First-principles data

When Ga6Al2Te3Se3S2 [Pm] (at 3 GPa) is calculated with PBEsol+D3(BJ), the computed bandgap is 0.54 eV.
When TiPbCaSrO6 [I-4] (-0.75% biaxial strain in the (001) plane) is calculated with HSE06, the computed bandgap is 3.22 eV.